Q: What does PBEsol give for Ag1 Cu1 Hg1 S4 Sn1 (I-4, no. 82)?
A: The ΔH_f is -0.30 eV/atom.

Q: What does r²SCAN+rVV10 give for Au4 B1 Si1 (C2/m, no. 12) (remark: doubtful: it includes the strain energy of another functional's geometry)?
A: The ΔH_f is 0.35 eV/atom.

Q: What does WC give for ScTe4 (P4/mcc)?
A: The ΔH_f is -0.59 eV/atom.

Task: estimate the PBEsol result for Cd1 Ge2 (R-3m, no. 166).
Answer: ΔH_f 0.20 eV/atom

Q: What does PET-OMat-S (machine-learned potential) give for Fe2 Ge3 La2 Si1 (P1, no. 1)?
A: The ΔH_f is -0.59 eV/atom.

Q: What does r2SCAN give for In3GaP2As2 (Cmm2)?
A: The ΔH_f is -0.38 eV/atom.

Q: What does r²SCAN+rVV10 give for Sn3SSe3Te2 (P3m1) (P3m1 order with 0% unlike pairs) (remark: doubtful: it includes the strain energy of another functional's geometry)?
A: The ΔH_f is -0.33 eV/atom.

Task: estimate the PET-MAD-S 1.6 (machine-learned potential) result for Ga1 In1 P1 Sb1 (P-4m2, no. 115).
Answer: ΔH_f -0.26 eV/atom